DFT results

According to DFT (r2SCAN), NaZr₂BiTe₂ (R3̄m, rhombohedral) has a lowest optical-branch frequency at the BZ center (negative for an imaginary mode) of 71.25 cm-1. At the hybrid DFT (HSE06) level, WGe₂ (tungsten digermanide) (I4/mmm, tetragonal) (uniaxial strain ∥ [110]: -1%) shows a density of states N(E) averaged over approximately E_F ± 0.2 eV of 0.114 states/eV per atom, a strain energy per atom of 1.984 meV per atom and a longitudinal stress in uniaxial tension (+) or compression (−) of -4.286 GPa. At the DFT (LDA) level, V2MoRh (P4/mmm) shows a density of states N(E) averaged over approximately E_F ± 0.2 eV of 1.190 states/eV per atom and an avg. Fermi velocity v_F of 2.929 10⁵ m/s. At the DFT (r2SCAN) level, In₂S₂Se (Imm2, orthorhombic) shows an electron effective mass of 0.19 m₀. At the hybrid DFT (HSE06) level, InGa₄As₂Sb₃ (Imm2, orthorhombic) (+2% (001) biaxial strain) shows a calculated E_gap of 0.35 eV. According to MACE-MPA-0 (machine-learned potential), VMnGa (I4mm, tetragonal) has a formation energy of -0.25 eV/atom. At the DFT (r2SCAN) level, Sr₂SeS₂ (C2/m, monoclinic) shows an electron effective mass of 0.36 m₀. According to r2SCAN+SOC, MgHf₄InN₂ (P6̄m2, hexagonal) has an atomic volume of 16.9 Å³ per atom. At the DFT (r2SCAN) level, Ti₃IrCo₂ (P4/mmm, tetragonal) (remark: doubtful) shows a bulk modulus of 188 GPa. According to hybrid DFT (HSE06), Sr2Au3Ga (Pmm2) has a lowest optical-branch frequency at the BZ center (negative for an imaginary mode) of 45.76 cm-1. At the PET-OMat-S (machine-learned potential) level, Co₂N (dicobalt nitride) (Pnnm, orthorhombic) (+3.6% shear deformation between [010] and [100]) shows a lowest optical-branch frequency at the BZ center (negative for an imaginary mode) of 109.2 cm-1. In experiments on unstrained Mn3Ge (phase not stated), the band gap is 0 eV (a metal, no gap). At the DFT (r2SCAN) level, L12 Mn3Ge (Pm-3m) (-1.2% uniaxial strain along [001]) shows a calculated E_gap of 0.00 eV. According to hybrid DFT (HSE06), YZn2AlSi (Imm2) has a lowest optical-branch frequency at the BZ center (negative for an imaginary mode) of 86.96 cm-1. According to hybrid DFT (HSE06), L12 ZrRh₃ (+3.6% (111) biaxial strain) (remark: without LO-TO splitting) has a highest-frequency Γ mode without LO–TO splitting of 215 cm-1. At the DFT (r2SCAN) level, Ag4LiI5 (R-3m) shows an a of 4.325 Å, a lattice constant c of 52.85 Å, a theoretical density of 6.243 g cm⁻³ and an average nearest-neighbour interatomic distance of 3.051 Å. At the DFT (r2SCAN) level, La₂NiPtBi₂ (P4̄m2, tetragonal) shows a theoretical density of 9.897 g cm⁻³, an average nearest-neighbour interatomic distance of 2.939 Å, an average distance d_avg from Ni to the 8 nearest atoms of 2.933 Å and an average distance d_avg from Pt to the 8 nearest atoms of 2.983 Å. According to HISS, Zr₈Pt₂CuNi (I4/mmm, tetragonal) has an atomic volume of 19.5 Å³ per atom. At the PET-MAD-S 1.6 (machine-learned potential) level, Na₄InI₅ (Immm, orthorhombic) shows an atomic volume of 34.9 Å³ per atom. At the hybrid DFT (HSE06) level, Ga5Sb3N6As2 (P3m1) (on the lattice of Ga5Al3N6As2) shows a density of states N(E) averaged over approximately E_F ± 0.4 eV of 0.141 states/eV per atom. According to PET-OMAD-S (machine-learned potential), Ti₂MoCN₂ (I4/mmm, tetragonal) has a formation energy of -1.23 eV/atom. At the DFT (r2SCAN) level, In₂SbBi (I4̄2d, tetragonal) shows an atomic volume of 36.8 Å³ per atom. As measured, Rb2O (Fm-3m) has a formation enthalpy of -78.9 kcal/mol (marked doubtful in source). At the WC level, antifluorite dirubidium oxide (Fm3̄m, cubic) (remark: doubtful: it includes the strain energy of another functional's geometry) shows a formation energy of -0.97 eV/atom. At the DFT (r2SCAN) level, CsRbCu₄V₂S₈ (Pm, monoclinic) shows a hole effective mass m_h* harmonically averaged over directions of 1.337 m₀, a maximum zone-centre phonon frequency ω_max of the modelled cell of 485.6 cm-1 and an energy of mixing ΔE_mix (reference states: RbCu₂VS₄ and CsCu₂VS₄, both in space group Ama2) of 1.200 meV per atom. At the MACE-MPA-0 (machine-learned potential) level, TiMoCN (Pmm2, orthorhombic) shows a formation energy of -0.56 eV/atom.